Simulation summary

With GGA-PBEsol, we obtain for Sr₂LaTaO₆ (space group R3̄, #148) a mean electronic relative permittivity of 4.477, a long-wavelength refractive index (mean over directions) of 2.116 and a birefringence (extraordinary less ordinary index) of -0.025.

With BLYP, we obtain for CaSO₂ (space group Aea2, #41) a mean electronic relative permittivity of 4.180 and a long-wavelength refractive index (mean over directions) of 2.044.

With r2SCAN+D3(BJ)-ATM, we obtain for Cd2Si2P3Sb (space group C2) (on the lattice of Cd2Si2P3As) (remark: doubtful) a mean electronic relative permittivity of 10.82 and a long-wavelength refractive index (mean over directions) of 3.289.

Calculations on SrSnF₆ (space group R3̄, #148) with SOGGA11 (remark: doubtful) yield a mean electronic relative permittivity of 1.940, a long-wavelength refractive index (mean over directions) of 1.393 and a birefringence (extraordinary less ordinary index) of 0.044.